Formula; Space group; System; Functional; Result
In2Si2O7; C2/m; Au substituting for In, 1 in 6; PBEsol; calculated gap between the highest occupied and lowest unoccupied levels 1.026 eV
SrPb3Ti4O12; #38; In_Pb (site 1 of 3), 1 in 6; HSEsol; "calculated gap between the highest occupied and lowest unoccupied levels 1.186 eV; net μ_spin per cell 1 μB; maximum local spin moment 0.253 μB"
ordered In0.75Al0.25As0.5Sb0.5; #6; Cd_In (site 3 of 3), 1 in 12; PBEsol; calculated gap between the highest occupied and lowest unoccupied levels 0.000 eV
ordered Si0.5Sn0.5; #156; Bi_Sn (site 1 of 4), 1 in 16; optB88-vdW; calculated gap between the highest occupied and lowest unoccupied levels 0.000 eV
Ga5AlN2As4; P3m1; neutral As vacancy (site 3 of 4), 48-atom cell; PBEsol; calculated gap between the highest occupied and lowest unoccupied levels 0.000 eV
InGaAlSb3; #8; -; LDA; calculated gap between the highest occupied and lowest unoccupied levels 0.126 eV
RbMgCrF6; P312; Mn substituting for Cr, 1 in 6; PBE0-1/3; "calculated gap between the highest occupied and lowest unoccupied levels 5.616 eV; net μ_spin per cell 19 μB; maximum local spin moment 3.484 μB"
Na16SbSe15; #156; -; r2SCAN+rVV10; calculated gap between the highest occupied and lowest unoccupied levels 0.000 eV
Ag2ZnSnS2Te2; #42; Pb_Sn, 1 in 4; HSE06; calculated gap between the highest occupied and lowest unoccupied levels 0.000 eV
Ba2BiTaO6; R-3; Ir substituting for Ta, 1 in 4; HSE06; "calculated gap between the highest occupied and lowest unoccupied levels 1.299 eV; net μ_spin per cell 2 μB; maximum local spin moment 1.088 μB"
Cu2BiInSe4; #121; Ti_Bi, 1 in 4; PBEsol; calculated gap between the highest occupied and lowest unoccupied levels 0.000 eV
L12 Pd3Sn; #221; Rh_Pd, 1 in 24; HSE06; calculated gap between the highest occupied and lowest unoccupied levels 0.000 eV
stannite Cu2ZnSnS4; -; -; WC; calculated gap between the highest occupied and lowest unoccupied levels 0.178 eV
AuPO4; #15; Se_O (site 2 of 2), 6.25% Se; HSE06; calculated gap between the highest occupied and lowest unoccupied levels 2.345 eV
Ga2AlB2As5; R3m; -; PBEsol; calculated gap between the highest occupied and lowest unoccupied levels 0.133 eV
TaRu2In; P4/mmm; Zn substituting for In, 1 in 8; HSE06; calculated gap between the highest occupied and lowest unoccupied levels 0.000 eV
HfS3; #11; Ir_Hf, 25% Ir; HSE06+D3(BJ); "calculated gap between the highest occupied and lowest unoccupied levels 0.994 eV; net μ_spin per cell 1 μB; maximum local spin moment 0.408 μB"
TlSe-type In0.5Ga0.5Te; -; Pd_In, 25% Pd; vdW-DF3-opt2; calculated gap between the highest occupied and lowest unoccupied levels 0.000 eV
chalcopyrite ZnSnAs2; -; Pb_Zn, 1 in 8; HSE06; calculated gap between the highest occupied and lowest unoccupied levels 0.000 eV
CuIn3P2Te2; #115; -; SG4; calculated gap between the highest occupied and lowest unoccupied levels 0.000 eV
ordered Ga0.5Al0.5Te0.125Se0.875; #156; Hg_Ga (site 2 of 4), 1 in 16; DD-r2SCANH; calculated gap between the highest occupied and lowest unoccupied levels 0.000 eV
In4Al2NP5; #6; -; OFR2; calculated gap between the highest occupied and lowest unoccupied levels 0.048 eV
alpha-Si3N4; -; Mn_Si (site 1 of 2), 1 in 24; r2SCAN; calculated gap between the highest occupied and lowest unoccupied levels 0.682 eV
K2H6SnO6; R-3; neutral H vacancy, 60-atom cell; WC; calculated gap between the highest occupied and lowest unoccupied levels 0.757 eV